First-principles data

1. ferroelectric orthorhombic HfO₂, H–C complex (Hᵢ–C_O), charge 0, spin 1/2, on the O site with 3 Hf at a mean 2.10 Å, about C1 symmetry, nucleus: Hf with 6 O at 2.07 to 2.22 Å, 1 C at 2.14 Å and 1 H at 2.55 Å, 2.14 Å from the atom with the most spin: DD-PBE0 on HSE06 geometries (remark: this charge is never the stable one; the electron may be partly the host's own; the isotropic part lacks core polarization) isotropic ¹⁷⁷Hf hyperfine coupling a -25.7 MHz, axial ¹⁷⁷Hf hyperfine coupling b (A∥ = a + 2b) 1.17 MHz